Calculated properties

With LC-ωPBE-D3(BJ)/SMD//B3LYP-D4 with no outer waters, we obtain for the aqueous equilibrium [Ni(H2O)6]²⁺ + C10H12N2O8⁴⁻ ⇌ [Ni(C10H12N2O8)(H2O)]²⁻ + 5 H2O (ligand, in any protonation state: ethylenediaminetetraacetate) (remark: the same calculation in ωB97M-V/SMD missed its lab check; the method's mean absolute error on like measurements is 8.8 log units; a species may have a lower form) a log10 of the binding constant at 25 °C of 49.3.

With ωB97M-V/SMD//B3LYP-D4 with 12 explicit outer waters, we obtain for the aqueous equilibrium [Ru(H2O)6]³⁺ + C10H8N2 ⇌ [Ru(C10H8N2)(H2O)4]³⁺ + 2 H2O (ligand, in any protonation state: 2,2′-bipyridine) (remark: this method missed its lab check; the method's mean absolute error on like measurements is 1.8 log units) a log10 of the binding constant at 25 °C of 17.4 and a standard Gibbs energy of reaction at 25 °C of -99.4 kJ/mol.

Calculations on the aqueous equilibrium [In(H2O)6]³⁺ + C2H3N ⇌ [In(C2H3N)(H2O)5]³⁺ + H2O (ligand, in any protonation state: acetonitrile) with LC-ωPBE-D3(BJ)/SMD//B3LYP-D4 with no outer waters (remark: the same calculation in ωB97M-V/SMD missed its lab check; the method's mean absolute error on like measurements is 8.8 log units) yield a log10 of the binding constant at 25 °C of -0.6.

With LC-ωPBE-D3(BJ)/SMD//B3LYP-D4 with no outer waters, we obtain for [Ni(H2O)6]²⁺ + C2H3O3⁻ = [Ni(C2H3O3)(H2O)4]⁺ + 2 H2O (aqueous) (ligand, in any protonation state: glycolate) (remark: the same calculation in ωB97M-V/SMD missed its lab check; the method's mean absolute error on like measurements is 8.8 log units) a log10 of the binding constant at 25 °C of 7.7.

With PBE0-D3(BJ)/SMD//B3LYP-D4 with no outer waters, we obtain for the aqueous equilibrium [Pb(H2O)6]²⁺ + C6H4N3⁻ ⇌ [Pb(C6H4N3)(H2O)5]⁺ + H2O (ligand, in any protonation state: benzotriazole) (remark: the same calculation in ωB97M-V/SMD missed its lab check; the method's mean absolute error on like measurements is 8.8 log units) a log10 of the binding constant at 25 °C of 6.3.

With LC-ωPBE-D3(BJ)/SMD//B3LYP-D4 with no outer waters, we obtain for the aqueous equilibrium [Mn(NH3)2(H2O)4]²⁺ + NH3 ⇌ [Mn(NH3)3(H2O)3]²⁺ + H2O (remark: the same calculation in ωB97M-V/SMD missed its lab check; the method's mean absolute error on like measurements is 8.8 log units) a log10 of the binding constant at 25 °C of 2.9.

With PBE0-D3(BJ)/SMD//B3LYP-D4 with no outer waters, we obtain for aqueous complex formation ([Ni(H2O)6]^2+ + C3H3N2^- = [Ni(C3H4N2)(OH)(H2O)4]^+ + H2O) (ligand, in any protonation state: pyrazole) (remark: the same calculation in ωB97M-V/SMD missed its lab check; the method's mean absolute error on like measurements is 8.8 log units) a log10 of the binding constant at 25 °C of 14.3.

With ωB97M-V/SMD//B3LYP-D4 with 12 explicit outer waters, we obtain for the aqueous equilibrium [Fe(H2O)6]³⁺ + C2H4O7P2⁴⁻ ⇌ [Fe(C2H5O7P2)(OH)(H2O)3]⁻ + 2 H2O (ligand, in any protonation state: 1-hydroxyethane-1,1-diphosphonate) (remark: this method missed its lab check; the method's mean absolute error on like measurements is 1.8 log units) a log10 of the binding constant at 25 °C of 21.7 and a standard Gibbs energy of reaction at 25 °C of -123.7 kJ/mol.